Computed values

- Sr₂Pt(OH)₈ in #14: DFT (r2SCAN) a-axis hole effective mass 4.0 m_e, effective hole mass parallel to b 37 m_e
- Na₃Y(BO₃)₂ in #14: DFT (r2SCAN) hole mass 11° off the a-axis 17 m_e, effective mass of holes at 11° to the ab-plane normal 19 m_e
- YWN3 in Cmcm: DFT (r2SCAN) effective mass of holes in the c direction 0.50 m_e, a-axis hole effective mass 1.4 m_e, effective hole mass parallel to b 32 m_e
- C₁₄H₁₂N₂O₅S in #4: r2SCAN+rVV10 effective hole mass parallel to b 1.5 m_e
- EuGd(PO₄)₂ in #119: DFT (r2SCAN) hole effective mass in the ab plane 18 m_e, effective mass of holes in the c direction 23 m_e
- Li₃Pm₂DyS₆ in #12: DFT (r2SCAN) hole effective mass m_h* normal to the (001) plane 0.45 m_e, effective hole mass parallel to b 2.3 m_e, a-axis hole effective mass 2.4 m_e
- double perovskite Sr₂NiTeO₆ in #12: r2SCAN+U effective hole mass along a direction tilted 2° from the normal to the b–c plane 1.3 m_e, effective hole mass parallel to b 2.2 m_e, effective mass of holes at 2° to the c-axis 2.4 m_e
- GdDyS2Br2 in Pmm2: r2SCAN+rVV10 effective hole mass parallel to b 0.22 m_e, a-axis hole effective mass 1.1 m_e
- AgCu₂ZrCl₈ in #2: r2SCAN+rVV10 hole mass 5° off the a-axis 6.9 m_e, effective mass of holes at 15° to the ab-plane normal 15 m_e, m_h* (25° from b) 21 m_e
- Ag₂SeO₃ in #14: DFT (r2SCAN) hole mass 3° off the a-axis 2.2 m_e, effective hole mass parallel to b 4.9 m_e, effective mass of holes at 3° to the ab-plane normal 8.5 m_e
- La₂Mo₂O₉ in #1: DFT (r2SCAN) hole mass 2° off the a-axis 1.3 m_e, m_h* (10° from b) 15 m_e, effective mass of holes at 10° to the ab-plane normal 21 m_e
- Sr₃Hf₂VO₉ in #12: r2SCAN+U hole effective mass at 17° from [101̄] 3.3 m_e, effective hole mass parallel to b 3.8 m_e
- beta-Li₃CrF₆: r2SCAN+U effective mass of holes in the c direction 12 m_e
- C₁₄H₁₂BrN₅O₂ in #2: r2SCAN+rVV10 effective hole mass parallel to b 4.2 m_e
- K3Np2O5F2 in I4/mmm: DFT (r2SCAN) hole effective mass in the ab plane 5.2 m_e
- CsPtAtO₆ in #149: DFT (r2SCAN) hole effective mass in the ab plane 3.4 m_e, effective mass of holes in the c direction 16 m_e